{"compound": "NdLuO3", "space_group": "Pnma", "system": "temperature: 300", "method": "Boltzmann equation in PET-OMat, on a structure that the potential relaxed and DFT didn't", "average κL at 300 K (MLIP, BTE) [W/(m·K)]": 2.43, "κph at 300 K along the most thermally conductive direction, from the BTE using a machine learning potential (MLP) [W/(m·K)]": 2.80, "lowest directional lattice thermal conductivity at 300 K from the Boltzmann transport equation with a machine-learning interatomic potential [W/(m·K)]": 2.16, "MLIP-based Boltzmann-transport lattice thermal conductivity anisotropy (highest/lowest direction) at 300 K": 1.29, "average isotopically pure lattice thermal conductivity at 300 K (BTE, machine-learning potential) [W/(m·K)]": 2.44, "average phonon linewidth as a percentage of frequency at 300 K from a BTE calculation with a machine learning potential (MLP) [%]": 5.4}
{"compound": "Na2ScInO4", "space_group": "R-3m, rhombohedral", "system": "temperature: 300", "method": "Boltzmann equation in PET-MAD (on a structure that the potential relaxed and DFT didn't)", "average κL at 300 K (MLIP, BTE) [W/(m·K)]": 8.30, "κph at 300 K along the most thermally conductive direction, from the BTE using a machine learning potential (MLP) [W/(m·K)]": 11.10, "lowest directional lattice thermal conductivity at 300 K from the Boltzmann transport equation with a machine-learning interatomic potential [W/(m·K)]": 2.70, "MLIP-based Boltzmann-transport lattice thermal conductivity anisotropy (highest/lowest direction) at 300 K": 4.17, "average isotopically pure lattice thermal conductivity at 300 K (BTE, machine-learning potential) [W/(m·K)]": 8.30, "average phonon linewidth as a percentage of frequency at 300 K from a BTE calculation with a machine learning potential (MLP) [%]": 2.2}
{"compound": "BaGeB2O6", "space_group": "R-3, rhombohedral", "system": "temperature: 300", "method": "Boltzmann equation in PET-OMat (on a structure that the potential relaxed and DFT didn't)", "average κL at 300 K (MLIP, BTE) [W/(m·K)]": 4.70, "κph at 300 K along the most thermally conductive direction, from the BTE using a machine learning potential (MLP) [W/(m·K)]": 5.20, "lowest directional lattice thermal conductivity at 300 K from the Boltzmann transport equation with a machine-learning interatomic potential [W/(m·K)]": 3.60, "MLIP-based Boltzmann-transport lattice thermal conductivity anisotropy (highest/lowest direction) at 300 K": 1.42, "average isotopically pure lattice thermal conductivity at 300 K (BTE, machine-learning potential) [W/(m·K)]": 4.70, "average phonon linewidth as a percentage of frequency at 300 K from a BTE calculation with a machine learning potential (MLP) [%]": 2.0}
{"compound": "LaCuSe2", "space_group": "P2_1/c, monoclinic", "system": "temperature: 300", "method": "Boltzmann equation in PET-MAD, on a structure that the potential relaxed and DFT didn't", "average κL at 300 K (MLIP, BTE) [W/(m·K)]": 1.49, "κph at 300 K along the most thermally conductive direction, from the BTE using a machine learning potential (MLP) [W/(m·K)]": 1.82, "lowest directional lattice thermal conductivity at 300 K from the Boltzmann transport equation with a machine-learning interatomic potential [W/(m·K)]": 1.13, "MLIP-based Boltzmann-transport lattice thermal conductivity anisotropy (highest/lowest direction) at 300 K": 1.61, "average isotopically pure lattice thermal conductivity at 300 K (BTE, machine-learning potential) [W/(m·K)]": 1.49, "average phonon linewidth as a percentage of frequency at 300 K from a BTE calculation with a machine learning potential (MLP) [%]": 4.8}